Calculations on the (100) facet of scandium zirconium titanium phosphide ScZrTi2P2 (I4mm, no. 107) (thickness t = 5.5 Å) with HSE12s (remark: doubtful: it includes the strain energy of another functional's geometry) yield a surface energy of 2.07 J/m2.
Calculations on a Sc5SbSe4(010) slab (Immm, no. 71) (thickness t = 9.7 Å) with HSE06 (remark: doubtful: it includes the strain energy of another functional's geometry) yield a surface energy of 0.86 J/m2.
Calculations on the (11-20) surface of Au5CuSn6 (P-31m) (11.2 Å film) with PBEsol yield a surface energy of 0.75 J/m2.
With r²SCAN, we obtain for the (11-20) facet of lanthanum phosphide La3P2 (R-3m, no. 166) (thickness t = 8.3 Å) a surface energy of 0.99 J/m2.
With LDA, we obtain for the (111) facet of Mg-Ga compound Mg3Ga (Pm-3m, no. 221) (thickness t = 10.0 Å) (remark: doubtful: it includes the strain energy of another functional's geometry) a surface energy of 0.69 J/m2.
With HISS, we obtain for the (110) facet of Ag-Cu compound Ag9Cu (P4/m, no. 83) (thickness t = 9.0 Å) (remark: doubtful: it includes the strain energy of another functional's geometry) a surface energy of 1.01 J/m2.
With HISS, we obtain for the (10-11) surface of CuAl4 (R-3m) (4.9 Å film) (remark: doubtful: it includes the strain energy of another functional's geometry) a surface energy of 0.96 J/m2.
Calculations on the (110) surface of K2NiO2 (I4/mmm) (5.5 Å film) with LDA+U yield a surface energy of 0.34 J/m2.
With PBEsol, we obtain for the (001) facet of cesium mercury gallium selenide CsHg2GaSe4 (I222, no. 23) (thickness t = 13.7 Å) a surface energy of 0.13 J/m2.
With PBEsol, we obtain for a UAsS(100) slab (I4/mmm, no. 139) (thickness t = 3.8 Å) a surface energy of 1.11 J/m2.
Calculations on the (010) facet of magnesium mercury telluride MgHg2Te3 (Cc, no. 9) (thickness t = 20.6 Å) with optB86b-vdW (remark: doubtful: it includes the strain energy of another functional's geometry) yield a surface energy of 0.36 J/m2.
With MEAM (force field), we obtain for the (0001) surface of CoAl3 (P63/mmc) (11.2 Å film) a surface energy of 1.35 J/m2.